DFT results

- NH2 adsorbate on the Rh(111) slab with a pre-existing adlayer of 1.3 Cp rings/nm², lateral cell area: 1.57 nm²: r²SCAN+rVV10//rev-vdW-DF2 (remark: the same calculation in rev-vdW-DF2 missed its lab check on clean surfaces; the slab's lower magnetic state isn't used) formation energy (against NH3(g) and H2(g)) -0.48 eV
- MoCl adsorbed on the Mo(110) surface precovered with 7.1 × 10^14 Cl atoms/cm², lateral cell area: 1.12 nm²: optB88-vdW//rev-vdW-DF2 (remark: the same calculation in rev-vdW-DF2 missed its lab check on clean surfaces) formation energy (against Mo(s), HCl(g) and H2(g)) 0.17 eV, change in adsorption energy from the clean surface (positive if weaker) 1.04 eV
- ruthenium (P63/mmc), V_Ru⁰ center: optB86b-vdW on r²SCAN geometries (remark: not checked against measurements) formation energy 2.93 eV
- interstitial oxygen in low-density amorphous InGaZnO4 (5.53 g/cm³), at a site where it rests at charge 0 as a peroxide ion, with O bonded to Zn at 2.05 Å, Zn at 2.05 Å, Zn at 2.35 Å, and O bonded to Zn at 2.14 Å, In at 2.20 Å, In at 2.26 Å, Fermi level at the conduction band minimum, against ½O2: HSE06 (relaxed in HSE06) (remark: a learned potential made the glass; not checked against measurements, and a related check on crystals missed; one site in one model) formation energy (charge 0) 1.06 eV, formation energy (charge -1) 0.25 eV, formation energy (charge -2) -1.00 eV